Computed values

Formula, Space group, Theory, Magnetic moment per atom [μ_B/atom]
Ag₆InMg₂, "P4₂/mnm, no. 136", DFT-r2SCAN, 0.0
chalcopyrite silver aluminum ditelluride, -, r2SCANh, 0.0
Ca2AgO3, C2/m, DFT-r2SCAN, 0.0
GeS₂ (germanium disulphide), "Fd3̄m, no. 227", DFT-r2SCAN, 0.0
L21 Au₂HfIn, -, DFT-r2SCAN, 0.0
LiMgPtSn, "F4̄3m, no. 216", r2SCAN+rVV10, 0.0
CaFe2O4-type monocalcium gallate, -, r2SCAN+rVV10, 0.0
PdSi₃Sr₂, "P6/mmm, no. 191", DFT-r2SCAN, 0.0